r²SCAN+rVV10 run on K5EuTaP4 (potassium europium tantalum phosphide) [Cc, monoclinic] finished: electron band mass = 4.10 mₑ
r2SCAN run on Sc4Rh2CuIn intermetallic [R-3m, rhombohedral] finished: C_abs/V of a small sphere in water (400–700 nm) = 19 μm²/μm³, C_abs/V of a small sphere in water (700–1350 nm) = 9.4 μm²/μm³